Compound; Space group; Case; Method; Remark; Result
Fe₄GaB₄; P4̄m2; -; r2SCAN meta-GGA; -; formation energy per atom -0.19 eV/atom
MgIn₂Se₄; Fd3̄m; -; HSE06 hybrid DFT; -; calculated minimum vertical gap between the valence and conduction bands 1.84 eV
CuMg₂₃Cd₇GaO₃₂; Cm; -; r²SCANh; -; net magnetic moment μ 0.00 μ_B/atom
Ta₅C₃N₃; C2/m; -; r2SCAN meta-GGA; -; net magnetic moment μ 0.00 μ_B/atom
TiV₂O₇; Pa3̄; -; r2SCAN meta-GGA; -; "self-trapped hole (STH) level above Ev 1.22 eV; self-trapping energy of the hole polaron 0.46 eV"
KCu₁₆Be₇Si₈Te₃₁Br; Cm; -; HSEsol; -; net magnetic moment μ 0.00 μ_B/atom
Tl₄TiO₄; C2; -; r²SCAN+rVV10; -; formation energy per atom -1.60 eV/atom
Zr₃Ge; I4̄; -; r2SCAN meta-GGA; -; volume 21.2 Å³/atom
DySe₂; P4/nmm; -; r2SCAN meta-GGA; -; volume 22.7 Å³/atom
Sr₇Cu₁₆MnO₂₄; P1; -; r²SCAN+U; -; volume 13.0 Å³/atom
KBa₄GaAs₂Te₃(102); P2₁/c; -; r²SCAN+rVV10; -; E_vac − E_VBM 3.45 eV
MnP-type PdSi(011); Pnma; -; r2SCAN meta-GGA; on (011), nearest to Si; "r²SCAN barrier height ΔE‡ for dissociating adsorbed H₂S 0.07 eV; ETS(H₂S dissociation, r²SCAN) -0.22 eV"
Be9C3N2; Pnnm; -; r²SCANh; -; volume 6.8 Å³/atom
W₄Pt₂C₃; P6₃/mmc; -; r2SCAN meta-GGA; -; net magnetic moment μ 0.00 μ_B/atom
Mg₈Cd₇Zn₁₆SnTe₃₂; P4̄2m; -; HSEsol; -; net magnetic moment μ 0.00 μ_B/atom
BaCaAlTaO6; F-43m; -; r2SCAN meta-GGA; -; net magnetic moment μ 0.00 μ_B/atom
NiHf₃₁O₆₄; Cmm2; -; r2SCAN meta-GGA; -; formation energy per atom -3.65 eV/atom
MgCd₂ZnS₄(114); I4̄; -; r²SCAN+rVV10; -; surface energy per unit area 0.86 J m-2
Ac₃GeS₂(001); Pmma; -; r2SCAN meta-GGA; -; surface energy per unit area 0.56 J m-2
Pt₂Cu(301̄); C2/m; -; r²SCAN+rVV10; -; WF 5.50 eV
CsAgHfSe₃; Cmcm; elements: metals; r²SCAN+rVV10; -; energy cost of the most favourable interchange of two atoms of different species 0.63 eV
Zr₂WRe₃(112̄6); R3̄; -; r2SCAN meta-GGA; -; surface energy per unit area 3.01 J m-2
Zn₂NCl; P3̄m1; -; r²SCAN+D4; -; formation energy per atom -0.54 eV/atom
RuAsSe; P2₁/c; -; r²SCAN+rVV10; -; formation energy per atom -0.50 eV/atom
Mg₄(CN₂)₃Cl₂; P3̄m1; -; r²SCAN+rVV10; -; net magnetic moment μ 0.00 μ_B/atom
OsSeS(101̄1); R3; -; r2SCAN meta-GGA; -; surface energy per unit area 1.31 J m-2
Cd₄TiO₂F₈; P4/nmm; -; HSE06+D3; -; calculated energy band gap 2.94 eV
Zn₃BN₃; P6₃/mmc; -; r2SCAN meta-GGA; -; "hydrogenic donor binding energy 30.5 meV; donor Bohr radius 21.5 Å; ε_static (point-charge screening) 10.8"
Sr₅In₃; I4/mcm; -; r2SCAN meta-GGA; -; "modulus of rigidity (G) 10 GPa; E-modulus 26 GPa"
KPt3Ga2; P6/mmm; (20-21) surface; r2SCAN meta-GGA; -; surface energy per unit area 1.05 J m-2
K₂Ba₉Sn₃O₄(041); Cmmm; -; r²SCAN+rVV10; -; WF 2.29 eV
CsNaTh₅Sb₆; R3m; -; r²SCAN+rVV10; -; net magnetic moment μ 0.00 μ_B/atom